First-principles data

Within rev-vdW-DF2, SiH3CH3 adsorbed on Ni/Si-terminated NiSi(111) precovered with 8.6 CO per nm² (1.16 nm² cell) (remark: the surface itself rearranges) is found to have a C-H bond length within the adsorbate of 1.10 Å, a C-Si bond length within the adsorbate of 1.87 Å and a longest Si-H bond length within the adsorbate of 1.51 Å.